With ωB97X-D3(BJ), we obtain for the gas-phase abstraction SiH(N(CH3)2)3 + Cl → Si(N(CH3)2)3 + HCl a ΔS of reaction at 1 bar and 298 K of 42.0 J/(mol K) and a zero-point energy correction to the reaction enthalpy of -7.6 kJ mol⁻¹. With ωB97X-D3(BJ), we obtain for the gas-phase insertion AlF3 + GeH2 → Al(GeH2F)F2 (remark: a species has a lower isomer) a ΔS of reaction at 1 bar and 298 K of -121.7 J/(mol K) and a zero-point energy correction to the reaction enthalpy of 13.3 kJ mol⁻¹. Calculations on the gas-phase conversion of InCl3 to In(SiCl3)Cl2 via silylation by Si2Cl6 with release of SiCl4 with ωB97X-D3(BJ) yield a ΔS of reaction at 1 bar and 298 K of 7.2 J/(mol K) and a zero-point energy correction to the reaction enthalpy of 0.5 kJ mol⁻¹. With ωB97X-D3(BJ), we obtain for the gas-phase protolysis Si(CH3)3(N(CH3)2) + CH3CH2OH → Si(CH3)2(N(CH3)2)(OCH2CH3) + CH4 a ΔS of reaction at 1 bar and 298 K of -28.4 J/(mol K) and a zero-point energy correction to the reaction enthalpy of -1.7 kJ mol⁻¹. With ωB97X-D3(BJ), we obtain for the protonolysis reaction HfH2(CH3O)2(g) + H2(g) → HfH3(CH3O)(g) + CH3OH(g) a ΔS of reaction at 1 bar and 298 K of 20.3 J/(mol K) and a zero-point energy correction to the reaction enthalpy of 14.2 kJ mol⁻¹. With ωB97X-D3(BJ), we obtain for gas-phase abstraction from Ta(CH3O)5 by NH2 to form Ta(CH3O)4(HCHO) and NH3 a ΔS of reaction at 1 bar and 298 K of 5.3 J/(mol K) and a zero-point energy correction to the reaction enthalpy of 1.8 kJ mol⁻¹. With ωB97X-D3(BJ), we obtain for the gas-phase ligand exchange Pt(CH3)2(CO)2 + SiCl(CH3)3 → Pt(CH3)Cl(CO)2 + Si(CH3)4 a ΔS of reaction at 1 bar and 298 K of -14.4 J/(mol K) and a zero-point energy correction to the reaction enthalpy of -0.4 kJ mol⁻¹. Calculations on the gas-phase formation of SnBrCl3 and BBr2Cl from SnCl4 and BBr3 via ligand exchange with ωB97X-D3(BJ) yield a ΔS of reaction at 1 bar and 298 K of 19.0 J/(mol K) and a zero-point energy correction to the reaction enthalpy of 0.4 kJ mol⁻¹. Calculations on the gas-phase protolysis WO2Cl2 + HBr → WO2BrCl + HCl with ωB97X-D3(BJ) yield a ΔS of reaction at 1 bar and 298 K of 4.6 J/(mol K) and a zero-point energy correction to the reaction enthalpy of 0.7 kJ mol⁻¹. Calculations on ReCl5 + (CH3)2NNH2 → Re(CH3N(CH3)NH)Cl4 + HCl (protonolysis, gas phase) with ωB97X-D3(BJ) yield a ΔS of reaction at 1 bar and 298 K of -30.9 J/(mol K) and a zero-point energy correction to the reaction enthalpy of -8.4 kJ mol⁻¹. Calculations on the gas-phase protolysis ZrCl2F2 + HF → ZrClF3 + HCl with ωB97X-D3(BJ) yield a ΔS of reaction at 1 bar and 298 K of -0.7 J/(mol K) and a zero-point energy correction to the reaction enthalpy of -4.5 kJ mol⁻¹. With ωB97X-D3(BJ), we obtain for the gas-phase abstraction Sn(CH3)4 + CF3 → Sn(CH2)(CH3)3 + CHF3 a ΔS of reaction at 1 bar and 298 K of 29.4 J/(mol K) and a zero-point energy correction to the reaction enthalpy of -1.7 kJ mol⁻¹.